DFT results

| compound | space group | method | result |
|---|---|---|---|
| Mg9V10O24 | #2 | r2SCAN+U | calculated min. direct gap 0.72 eV |
| SrY12Co6 | Im-3 | DFT-r2SCAN | closest Co–Co contact distance 2.18 Å; nearest-neighbour bond length d(Y–Co) 2.69 Å; nearest-neighbour bond length d(Sr–Y) 3.69 Å |
| CaAuAl2 | #63 | DFT-r2SCAN | volume 20 Å³ per atom |
| NbPdP | #62 | DFT-r2SCAN | L* 75; CIELAB red-green coordinate a* 0.00; b* coordinate in CIELAB colour space 4; chroma C* 4 |
| Zn2Cr3O8 | #2 | r2SCAN+U | elastic modulus c24 -0.4 GPa; elastic modulus c25 19.6 GPa; elastic modulus c26 2.3 GPa; elastic modulus c34 -1.2 GPa; elastic modulus c35 8.9 GPa; elastic modulus c36 -3.7 GPa |
| CaAuAs | #194 | DFT-r2SCAN | elastic shear modulus 31.7 GPa; Young's modulus (Y) 82.6 GPa; Poisson's ratio σ 0.30; density 7.72 g cm⁻³; hydrostatic bulk modulus 62.4 GPa; universal anisotropy index (5G_V/GR + KV/KR − 6) 0.76 |
| Ba3CuRu2O9 | #12 | DFT-r2SCAN | elastic shear modulus 71.9 GPa; Young's modulus (Y) 185 GPa; Poisson's ratio σ 0.28; density 6.95 g cm⁻³; hydrostatic bulk modulus 138 GPa; universal anisotropy index (5G_V/GR + KV/KR − 6) 0.46 |
| Ti6RuTe2 | #189 | DFT-r2SCAN | average Bader charge of Ti 1.01 e; average Bader charge of Ru -2.58 e; average Bader charge of Te -1.74 e |
| La2Pd5Zn4 | #69 | DFT-r2SCAN | imaginary dielectric function ε2 (interband only) at 3 eV 11; imaginary dielectric function ε2 (interband only) at 5 eV 6.4 |
| HfNiRhCu | #47 | DFT-r2SCAN | D(EF) 0.23 per eV per atom |
| Ca2RhAg | #123 | DFT-r2SCAN | plasma frequency 4.18 eV; root mean square (RMS) electron velocity on the Fermi surface 7.58 ×10⁵ m/s; product of electrical resistivity ρ and carrier mean free path λ 22.4 ×10⁻¹⁶ Ω m²; lowest plasma frequency ωp 3.93 eV; maximum plasma energy ħω_p 4.64 eV; resistivity scaling figure of merit ρλ for the best axis 19.8 ×10⁻¹⁶ Ω m² |
| TiNb2Ge2 | #127 | DFT-r2SCAN | (ρλ)_max (worst transport axis) 40.4 ×10⁻¹⁶ Ω m² |